{"formula": "Si: silicon with 2 B added and 3 Si removed, in charge state −2, structure ebc967", "xc": "Our DFT code (PBEsol)", "energy relative to the initial configuration [eV]": -0.37}
{"formula": "AuInO₂(10-10) slab", "sg": "P6₃/mmc", "case": "against: TiO2", "xc": "DFT-r2SCAN", "ionisation potential from a semi-local functional [eV]": 5.43, "electron affinity (semilocal DFT) [eV]": 5.14}
{"formula": "CrB-type NiZr(111) slab", "case": "spin-unpolarized", "xc": "DFT-r2SCAN", "work function Φ [eV]": 3.85}
{"formula": "AcN₇P₂Si₂", "sg": "Pmn2₁", "xc": "DFT-r2SCAN", "calculated minimum vertical gap between the valence and conduction bands [eV]": 4.92}
{"formula": "FNNb", "sg": "Fddd", "xc": "the learned potential PET-MAD, at its own relaxed structure and not DFT's", "equilibrium volume predicted by a machine-learned interatomic potential [A^3/atom]": 11.46, "formation energy ΔEf with structures relaxed and evaluated by a machine-learned interatomic potential [eV per atom]": -1.935, "ΔE_MLIP vs. competing phases (all phases MLIP-relaxed) [meV per atom]": 146}
{"formula": "AlPt₂", "sg": "Fm-3m", "xc": "r2SCAN+rVV10", "calculated electronic band gap [eV]": 0.00}
{"formula": "MOF-74(Cd) with 3 out of 6 Cd atoms replaced by Ni and H on the aromatic rings", "xc": "Our DFT code (rVV10)", "magnitude of the PH₃ adsorption energy [kJ/mol]": 88.3, "density ρ [g/cm3]": 1.31, "maximum diameter of a sphere that can be included [angstrom]": 11.6, "Df [angstrom]": 11}
{"formula": "K₂PdTe₂", "sg": "Immm", "xc": "r2SCAN+rVV10", "cell volume per atom [A^3/atom]": 31.9}
{"formula": "hexagonal Pd2Ge", "sg": "P-62m", "xc": "DFT-r2SCAN", "net magnetization [μ_B/atom]": 0.00}
{"formula": "I₂S₂Ta(001) slab", "sg": "P-1", "xc": "HSE06, with the vacuum from r2SCAN+rVV10", "HSE06 ionisation potential (IP) [eV]": 5.54, "HSE06 electron affinity of the most stable surface [eV]": 3.41}
{"formula": "Au₄CsSn₅(0001) slab", "sg": "P-6m2", "case": "alternative termination", "xc": "DFT-PBE", "surface energy σ [J/m2]": 0.37}
{"formula": "ZrF₆-pillared Ni(pyrazine)2 framework at a strain of +0.9%", "xc": "Our DFT code (PBE-D4)", "largest free sphere diameter Df [angstrom]": 3.05, "binding energy of xenon [kJ/mol]": 37.3}
{"formula": "Ca₂IIr₂", "sg": "P-6m2", "case": "face: (0 0 1)", "xc": "DFT-r2SCAN", "average surface energy γ_avg of the Wulff particle [J/m2]": 0.59, "area fraction of the dominant facet family in the Wulff shape [%]": 51, "Wulff shape flatness": 3.11, "particle elongation (Gibbs–Wulff construction)": 1, "sphericity of the equilibrium crystal shape": 0.76, "5 nm particle formation energy [eV per atom]": -0.763}
{"formula": "CuMgGaCl6", "sg": "Cc", "xc": "DFT-r2SCAN", "net magnetization [μ_B/atom]": 0.00}
{"formula": "BMoSi", "sg": "Cmcm", "xc": "DFT-PBE", "density ρ [g/cm3]": 6.74, "cohesive energy per atom [eV per atom]": 6.02, "DOS at the Fermi level [per eV per atom]": 0.45}
{"formula": "CrOBr", "sg": "Pmmn", "case": "compare: mixture", "xc": "BEEF-vdW against the same mixture", "BEEF-vdW energy relative to the mixture of competing phases [meV per atom]": 53}
{"formula": "H–Si₁Ge₁–H thin film at a strain of −1% and a hole concentration of 1.5 × 10¹³ cm⁻²", "xc": "VASP (PBE, rigid bands)", "Stark contribution to the band-gap shift [meV]": -68, "gate bias [V]": -0.944, "gate-stack CET [nm]": 1.71}
{"formula": "Ge₃Hf₂Sb", "sg": "P2₁/m", "xc": "DFT-r2SCAN", "net magnetization [μ_B/atom]": 0.00}
{"formula": "SiGe on SiGe at +2.2% strain, with Ga–Sb pairs", "xc": "DFT-PBEsol", "barrier layer strain (absolute value) [%]": 2.20}
{"formula": "vacancy-ordered double perovskite Cs2SnBr6", "sg": "Fm-3m", "case": "gap: HSE06, wavelength: 589, thickness: 500", "xc": "an independent-particle absorption spectrum (r2SCAN+rVV10, shifted to HSE06's gap)", "calculated blueshift of the optical absorption onset from the electronic band gap [eV]": 0.41, "polarization anisotropy of the absorption onset [eV]": 0.00, "α at λ = 589 nm [per μm]": 0.00, "photovoltaic efficiency limit for an absorber thickness of 500 nm [%]": 6.2, "refractive index at 589 nm": 1.96, "refractive-index anisotropy at 589 nm": 0.000}
{"formula": "La–vacancy pair in polar HfO₂ (four-coordinated vacancy site, Δμ(O) = −4.5 eV)", "xc": "VASP (PBEsol, Makov-Payne)", "thermal ionisation energy of the first trapped electron [eV]": 1.50, "optical depth of the first trapped electron [eV]": 2.65, "U value of the defect [eV]": 0.301}
{"formula": "tetragonal CoSe", "sg": "P4/nmm", "experimental value": "CoSe (P63/mmc): density 7.65 g/cm³ (288 to 298 K), cohesive energy 721 kJ/mol (heats of formation)", "xc": "DFT-r2SCAN", "density ρ [g/cm3]": 5.92, "E_compound − E_competing phases [meV per atom]": 94, "cohesive energy per atom [eV per atom]": 3.84, "DOS at the Fermi level [per eV per atom]": 0.78}
{"formula": "BaO₆SrZr₂", "sg": "Fm-3m", "xc": "DFT-HSE06", "calculated electronic band gap [eV]": 4.79}
{"formula": "fourfold F beside Y in HfO2, 3.2 nm on 1.4 nm of SiO2", "xc": "HSE06 trap levels in a Markov noise model with charge-sheet steps", "log10 RTS noise [µV]": 2.30}